Simulation summary

With PBE+D3, we obtain for a 2D slab of Sb₂Te₃ (space group R-3m) (2 monolayers) an electron affinity (EA) of 4.26 eV.